Computed values

r2SCAN with a full core hole gives the O atom (of those within 4 Å) whose 1s level changes most at an O vacancy (charge +2) in amorphous Ga-Zn oxide (Ga:Zn = 1:1) (remark: such values missed their lab check; a learned potential made the glass; most sites include a lasting rearrangement of the glass) a 1σ spread in the O K-edge centroid shift across 36 sites of 0.26 eV, a 12-site average of the K-edge NEXAFS centroid shift for O bonded to 2 Ga and 1 Zn, with respect to the same atom in the defect-free cell of 0.04 eV, a 3-site average of the K-edge NEXAFS centroid shift for O bonded to 2 Ga and 2 Zn, with respect to the same atom in the defect-free cell of -0.16 eV, a mean change in the first moment of the O K-edge absorption spectrum of each atom on introducing the defect, over the 5 O atoms bonded to 3 Ga of -0.20 eV, a 5-site average of the K-edge NEXAFS centroid shift for O bonded to 3 Ga and 1 Zn, with respect to the same atom in the defect-free cell of -0.13 eV and a 7-site average of the K-edge NEXAFS centroid shift for O bonded to 1 Ga and 2 Zn, with respect to the same atom in the defect-free cell of 0.04 eV.